DFT results

| compound | symmetry | system | method | remark | result |
|---|---|---|---|---|---|
| 3C-SiC | F-43m | P on Si's site next to a vacancy of Si, 3C polytype, charge 0, spin 3/2, about Cs symmetry, nucleus: Si with 4 C at 1.84 to 1.90 Å, 3.72 Å from the atom with the most spin, mean of 2 alike | DD-PBE0 on HSE06 geometries | - | net spin on the atom (in its Voronoi cell) 0.010 electrons |
| ferroelectric orthorhombic HfO₂ | - | tungsten dopant on a hafnium site, charge +1, spin 1/2, about C1 symmetry, nucleus: W with 7 O at 1.93 to 2.20 Å, part of the defect and with the most spin | PBEsol on HSE06 geometries | the electron may be partly the host's own | net spin on the atom (in its Voronoi cell) 0.691 electrons |
| zinc-blende InP | F-43m | Ga on P's site, charge 0, spin 1, about C3v symmetry, nucleus: In with 4 P at 2.55 to 2.56 Å, 6.55 Å from the atom with the most spin, mean of 3 alike | DD-PBE0 on HSE06 geometries | the ground state is unsure | net spin on the atom (in its Voronoi cell) 0.007 electrons |
| O₄SiZr | I4₁/amd | silicon–oxygen divacancy, charge -3, spin 1/2, about Cs symmetry, nucleus: Zr with 7 O at 2.00 to 2.36 Å, 3.71 Å from the atom with the most spin | DD-PBE0 on HSE06 geometries | - | net spin on the atom (in its Voronoi cell) 0.178 electrons |
| diamond cubic Si | Fd-3m | S on Si's site next to Se on Si's site, charge +1, spin 1/2, about C3v symmetry, nucleus: Si with 4 Si at 2.35 to 2.36 Å, 4.62 Å from the atom with the most spin, mean of 3 alike | HSE06 | probably depends on the cell's size; sensitive to the k-mesh | net spin on the atom (in its Voronoi cell) 0.006 electrons; net s spin on the atom (in its PAW sphere) 0.001 electrons |
| GaN | - | fluorine in an interstitial position next to an indium dopant on a gallium site, charge 0, spin 1/2, about C1 symmetry, nucleus: In with 4 N at 2.12 to 2.14 Å, part of the defect, 3.44 Å from the atom with the most spin | HSE06 | this charge is never the stable one | net spin on the atom (in its Voronoi cell) 0.000 electrons |
| HfO₄Zr | Pc | yttrium dopant on a hafnium site next to a fluorine dopant on an oxygen site, polar orthorhombic phase, Hf and Zr in alternate (001) planes, charge -1, spin 1/2, on the O site with 1 Hf and 2 Zr at a mean 2.11 Å, about C1 symmetry, nucleus: Hf with 7 O at 2.05 to 2.25 Å, 3.23 Å from the atom with the most spin | r²SCAN on HSE06 geometries | this charge is never the stable one | net spin on the atom (in its Voronoi cell) 0.091 electrons |
| HfSiO4 | I41/amd | La on Hf's site next to interstitial H, charge +1, spin 1/2, about C1 symmetry, nucleus: Si with 4 O at 1.61 to 1.66 Å, 2.83 Å from the atom with the most spin | HSE06 | the defect's images may have set the spin's place | net spin on the atom (in its Voronoi cell) -0.004 electrons; net s spin on the atom (in its PAW sphere) -0.002 electrons; net p spin on the atom (in its PAW sphere) -0.003 electrons |
| A-La₂O₃ | - | zirconium dopant on a lanthanum site next to a fluorine dopant on an oxygen site, charge -1, spin 1/2, on the O site with 6 La at a mean 2.73 Å, about C1 symmetry, nucleus: La with 7 O at 2.30 to 2.92 Å, 3.68 Å from the atom with the most spin | HSE06 | the cell is far too small for this state | net spin on the atom (in its Voronoi cell) 0.089 electrons; net s spin on the atom (in its PAW sphere) 0.001 electrons; net p spin on the atom (in its PAW sphere) 0.004 electrons; net d spin on the atom (in its PAW sphere) 0.035 electrons; net f spin on the atom (in its PAW sphere) 0.008 electrons |
| α-Al2O3 | R-3c | La on Al's site next to Si on Al's site, charge 0, spin 1/2, about C1 symmetry, nucleus: La with 9 O at 2.09 to 2.97 Å, part of the defect, 2.94 Å from the atom with the most spin | HSE06 | this charge is never the stable one | net spin on the atom (in its Voronoi cell) 0.029 electrons; net s spin on the atom (in its PAW sphere) 0.001 electrons; net p spin on the atom (in its PAW sphere) 0.001 electrons; net d spin on the atom (in its PAW sphere) 0.007 electrons; net f spin on the atom (in its PAW sphere) 0.013 electrons |
| GaP | - | technetium dopant on a gallium site, charge -1, spin 1/2, about C3v symmetry, nucleus: P with 1 Tc at 2.29 Å and 3 Ga at 2.34 to 2.37 Å, 2.29 Å from the atom with the most spin, mean of 3 alike | HSE06 | - | net spin on the atom (in its Voronoi cell) 0.026 electrons; net s spin on the atom (in its PAW sphere) -0.002 electrons; net p spin on the atom (in its PAW sphere) -0.011 electrons; net d spin on the atom (in its PAW sphere) 0.010 electrons |
| C-type O₃Y₂ | - | germanium dopant on an yttrium site next to a fluorine dopant on an oxygen site, charge -1, spin 1/2, on the Y site with 6 O at a mean 2.28 Å, about C1 symmetry, nucleus: Y with 6 O at 2.28 to 2.32 Å, 3.29 Å from the atom with the most spin | DD-PBE0 on HSE06 geometries | - | net spin on the atom (in its Voronoi cell) 0.051 electrons |